DFT results

lithium at the Σ3 (111)[1-10] symmetric tilt grain boundary in fcc copper (one solute atom per 0.66 nm²) was studied in DFT-PBEsol (remark: only its sign in r2SCAN was checked against measurements), where its change in ideal work of separation per segregant atom, Rice-Wang thermodynamic model, segregant remaining at its as-fractured site (negative if embrittling) equals -0.37 eV.

Within r2SCAN+rVV10, the reaction Si-O + H2 → Si-H + H-O of one molecule with one Si-O bond in densified non-crystalline SiO2 (at one 1.65 Å bond picked for a low transition state, with the attacked Si bonded to 4 O, and the leaving O to 2 Si at an angle of 123° to the bond, in the product) (remark: the glass is a bond-switching model) is found to have a Bader charge on the attacked Si atom of 3.13 e, a Bader charge of the leaving oxygen of -1.46 e, a Bader charge on the attacking H atom of the molecule of -0.66 e and a Bader charge q(H) of the transferred atom of 0.66 e.

Nb diffusion via vacancies in hafnium(IV) carbide (space group Fm-3m, no. 225) (on Hf's site, paired with a vacancy of Hf, rich limits set by the pure elements or spontaneous vacancies, ignoring other compounds) was studied in RPBE on r2SCAN geometries (remark: the same calculation in r2SCAN missed its lab check; diffusion in real samples may be far faster), where its E_a for diffusion, equilibrium c_v, Hf-rich equals 12.98 eV and its E_a for diffusion, equilibrium c_v, C-rich equals 11.86 eV.

A Cl atom (bonded to Ti; one of 2 alike) of intact adsorbed TiCl4 on (0001) surface of AlN with three fluorine atoms for every four outermost aluminum atoms (coverage 1.00 per nm²) was studied in r2SCAN+rVV10 (remark: the slab has an unscreened polarization field; a bond of the surface opens), where its interatomic distance between bonded Cl and Ti atoms equals 2.16 Å and its vertical distance above the highest heavy atom of the adsorbate-free surface equals 2.6 Å.

A C atom (bonded to H and 2 C, and to W of the surface; C-C 1.44 to 1.47 Å, C-surface W 2.19 Å; one of 2 alike) of intact adsorbed benzaldehyde on bare W(110) (coverage 0.88 per nm²) was studied in PBEsol ΔSCF on r2SCAN+rVV10 geometries (remark: its lab check passed, but had no case like this), where its C 1s core-level binding energy relative to E_F (calibrated against one experimental peak) equals 284.03 eV.

Within HSE06+D3(BJ)//r2SCAN+rVV10, a single Mn adatom on a free monolayer of MoS2, with one top S in 16 missing (unreacted with the surface) (remark: the same calculation in r2SCAN+rVV10 missed its lab check) is found to have an energy gain on adsorption of an isolated atom, E(slab) + E(free atom) − E(adatom/slab) of 3.55 eV.

Within HSE06 on r2SCAN geometries, an H atom (of a hydroxyl; nearest O at 0.970 and 2.19 Å; its O has Zn at 2.04 Å (which has 4 O), Zn at 2.22 Å (5 O), In at 2.52 Å (6 O)) at interstitial H (charge +1; as a hydroxyl; nearest metals Zn at 2.4 Å, Ga at 2.6 Å, Zn at 2.6 Å, Zn at 2.7 Å and In at 2.8 Å) in amorphous In-Ga-Zn oxide (In:Ga:Zn = 5:1:6) (remark: such values missed their lab check, which had only other elements; a learned potential made the glass) is found to have a NQCC C_Q for ²H of 0.291 MHz and a quadrupolar asymmetry of 0.02.

Within HSE06-D3(BJ)//r2SCAN+rVV10, the reaction Li* + F* + 2 CH3CN(g) → Li vacancy + LiF(CH3CN)2(g) at a top Li atom (originally bonded to 5 F) on LiF(100) facet (1.18 nm² cell) (remark: not checked against measurements) is found to have a total reaction energy per atom removed of 2.72 eV.